First-principles data

With r2SCAN, we obtain for the interface between PtIn₂ and c-BN(110) a γ_int of 3.90 J m⁻².

With r2SCAN, we obtain for the interface between Ta and InAlP₂(110) a γ_int of -0.26 J m⁻².

With r2SCAN, we obtain for the interface between IrSn and InP(110) a γ_int of 0.75 J m⁻².

With r2SCAN, we obtain for the interface between Gd and AlSb(001) a γ_int of -1.98 J m⁻².